Simulation summary

Formula	Symmetry	System	Method	Remark	Result
tetragonal tungsten silicide WSi$_{2}$	I4/mmm, no. 139	C11b phase, under uniaxial tensile stress along [111]	r2SCAN meta-GGA	past the first instability in r2SCAN	transverse strain (along [1-10], at 19.7% tensile strain) -3.0 %; transverse strain (along [1-10], at 20% tensile strain) -3.1 %
HI* → H* + I* step on ZrSi$_{2}$(021) terminated by Si (axes c < a < b)	-	-	harmonic transition-state theory on optB88-vdW//rev-vdW-DF2	the same calculation in rev-vdW-DF2 missed its lab check on barriers; the saddle is mainly another motion than the bond's breaking	log10 of the forward rate constant in s⁻¹ (200 °C) 11.4; log10 of the forward rate constant in s⁻¹ (300 °C) 11.7; log10 of the forward rate constant in s⁻¹ (400 °C) 11.9; log10 of the backward rate constant in s⁻¹ (300 °C, per site at unit coverages) -4.5; log10 of the reaction probability per collision from the gas (300 °C) -0.1
saddle point for the gas-phase InH$_{2}$F + SiH$_{4}$ → InH$_{3}$ + SiH$_{3}$F ligand-exchange reaction	-	on the S = 0 spin surface	ωB97X-D3(BJ)	-	magnitude of the imaginary frequency 287 cm-1; In-Si distance (additional bond between the two reactants) 3.00 Å; In-Si Mayer bond order (additional bond between the two reactants) 0.18; total Hirshfeld charge on the first reactant's atoms 0.07 e
cubic Rh-Al compound RhAl	Pm-3m, no. 221	Cu diffusion by exchange with a vacancy, on the Rh sublattice, in a pair with one Rh vacancy	RPBE on r2SCAN geometries	not checked against measurements	solute-vacancy binding energy (positive if they attract) 0.07 eV